amorphous Ga-Zn oxide (Ga:Zn = 1:5), O atom (bonded to 4 Zn; 3.03 Å from the defect) at an O vacancy (charge 0; the missing O was bonded to 4 Zn; nearest metals Zn at 1.4 Å, Zn at 1.9 Å, Zn at 1.9 Å, Ga at 3.3 Å and Zn at 3.5 Å) by r2SCAN (remark: such values missed their lab check; a learned potential made the glass) → ¹⁷O QCC (C_Q) -1.61 MHz, electric-field-gradient (EFG) asymmetry η 0.62